According to r²SCAN, Hf3ZrO8 (P-4m2) (-1% biaxial strain in the (001) plane) (remark: doubtful) has a hole mass (harmonic mean over directions) of 1.229 m_e and an energy relative to the unstrained cell of 4.601 meV/atom.
At the HISS level, cubic Laves phase Al$_2$La (Fd$\bar{3}$m) shows a volume of 22.5 Å³/atom.